## Ti3IrSi4 (Pm), Ga substituting for Si (site 1 of 4), 12.5% Ga
r²SCAN results
remark: doubtful: the average over energy may be far from the value at the Fermi level itself, and can even change the other way
average DOS within approximately ±0.4 eV of the Fermi level: 0.487 states/eV per atom

## WTi3O8 (Cmmm), neutral titanium-site vacancy (V_Ti) (site 1 of 2), periodic cell with 24 atoms
GGA-PBEsol results
remark: doubtful
average DOS within approximately ±0.4 eV of the Fermi level: 0.000 states/eV per atom

## AlCu (P-6m2), neutral boron interstitial defect (B_i), periodic cell with 36 atoms
GGA-PBE results
average DOS within approximately ±0.4 eV of the Fermi level: 0.272 states/eV per atom

## TaWMoN3 (P3m1), chlorine replacing nitrogen (Cl_N) (next to 3 Mo and 3 W), 1 in every 12 substituted
GGA-PBEsol results
average DOS within approximately ±0.4 eV of the Fermi level: 0.345 states/eV per atom